bare p(2×2) buckled-dimer (100) surface of silicon modified by adding 6.8 HF per square nanometer, recoil ejection of H from the surface, 1.18 nm² slab at 0 K, H launched at 3.729 eV along the outward normal from 1.88 Å below the top atom, 1 bond to substrate Si, single run by r2SCAN molecular dynamics => perpendicular kinetic energy E$_⊥$ of H at 42.91 fs 0.14 eV, perpendicular kinetic energy E$_⊥$ of H at 53.41 fs 0.14 eV, perpendicular kinetic energy E$_⊥$ of H at 62.41 fs 0.14 eV